First-principles data

Calculations on Hf6GaP2 (P-62m) with SevenNet-0 (machine-learned potential) yield a shear modulus (Hill average) of 40.51 GPa, a Young's modulus (Hill average) of 110.7 GPa, an elastic constant C11 of 188.8 GPa, an elastic constant C12 of 120.3 GPa, an elastic constant C13 of 113.8 GPa and an elastic constant C33 of 172.3 GPa.
With PBEsol+DMFT, we obtain for TiV$_2$Ta$_3$Ge$_3$ (No. 38) a computed band gap of 0.00 eV.
With HSE06, we obtain for LaPt$_4$ (No. 139) a volume of 19.0 Å³/atom.
With PET-OMat-S (machine-learned potential), we obtain for Au on the Ir site (AuIr) in TiIrSi (No. 62) (1 in 8) a substitution energy of 1.55 eV.
Calculations on a neutral Te vacancy defect (VTe) (site 2 of 3) in Ti$_5$Te$_8$ (No. 12) (26-atom cell, Te-rich) with PET-MAD-S 1.6 (machine-learned potential) yield a defect formation energy of 2.51 eV.
In experiments on PbTe (Fm-3m), the ionisation energy is 4.9 eV (photoemission threshold). Calculations on the rock-salt lead telluride (110) surface (9.1 Å film) with r2SCAN+rVV10 yield an ionization energy of 4.95 eV.
With r2SCAN+rVV10, we obtain for CuNiZn2Si (P2/m) a computed band gap of 0.00 eV.
With r2SCAN, we obtain for the MoSiC$_2$ (11$\bar{2}$0) surface (No. 160) (6.2 Å film) a density of states within about 0.2 eV of the Fermi level of 0.237 states/eV per atom.
With HSE06, we obtain for K$_2$BaThS$_4$ (No. 10) a computed widest gap near the Fermi level of 3.218 eV and a computed gap between filled and empty levels of 3.218 eV.
With r2SCAN, we obtain for Sr$_2$BaBN$_3$ (No. 123) a median energy of the optical transitions of 5.685 eV.
With r2SCAN, we obtain for Ge on the Si site (GeSi) in La$_2$AlSi (No. 26) (1 in 8) a density of states within about 0.4 eV of the Fermi level of 0.830 states/eV per atom.
Calculations on the H$_2$V$_2$O$_5$ (100) surface (No. 12) (11.9 Å film) with PBEsol yield a work function of 5.03 eV.
Calculations on the (010) surface of In4AlP2Sb3 (Imm2) (6.6 Å film) with HSE06 yield a surface energy of 0.56 J/m2.
Calculations on ordered In$_{0.5}$Al$_{0.5}$P$_{0.5}$Sb$_{0.5}$ (No. 11) with PET-OMAD-S (machine-learned potential) yield a shear modulus (Hill average) of 21.39 GPa, a Young's modulus (Hill average) of 56.16 GPa, a Poisson's ratio (Hill average) of 0.313, a longitudinal speed of sound in a polycrystal of 3.796 km/s, a transverse speed of sound in a polycrystal of 1.981 km/s and an elastic Debye temperature of 234.0 K.
With r2SCAN, we obtain for Bi substituting for P in TaP (I41md) (1 in 18) a lattice constant a of 3.348 Å, a lattice constant c of 11.51 Å, a mean distance from the doped site to its 6 nearest neighbours of 2.706 Å and a change in volume per atom of 2.350 %.
Calculations on a neutral Y vacancy defect (Va$_{\mathrm{Y}}$) in YVN$_2$ (No. 194) (32-atom cell, from the pure elements) with HSE06 (remark: doubtful: it includes the strain energy of another functional's geometry) yield a defect formation energy of 5.05 eV.
With PBEsol, we obtain for In$_2$B$_2$PAs$_3$ (No. 8) a computed band gap of 0.00 eV.
Calculations on AgCu$_2$Al$_4$ (No. 107) with PBEsol yield a density of states within about 0.4 eV of the Fermi level of 0.350 states/eV per atom.
Calculations on a sheet of Ag2TeI6 (P-31m) (2 layers) with rVV10 yield a cleavage energy of 0.30 J/m2.
With SevenNet-l3i5 (machine-learned potential), we obtain for a neutral Pt vacancy defect (VPt) (site 3 of 5) in HfMn$_3$Pt$_{12}$ (No. 123) (32-atom cell, from the pure elements) a defect formation energy of 1.71 eV.
With PBEsol, we obtain for Ba$_4$Bi$_7$Sb (No. 10) an energy of formation of -0.63 eV/atom.
Calculations on Cu substituting for Si in 1T-SiTe2 (P-3m1) (1 in 9) with PET-OMat-S (machine-learned potential) (remark: doubtful: it includes the strain energy of another functional's geometry) yield a substitution energy of 0.15 eV.
With optPBE-vdW, we obtain for AgGaO$_2$ (silver gallium oxide) (No. 122) (remark: doubtful: it includes the strain energy of another functional's geometry) an energy of formation of -1.31 eV/atom.
Calculations on Na4TcO5 (I4) with r2SCAN yield a lattice constant a of 7.079 Å and a lattice constant c of 4.989 Å.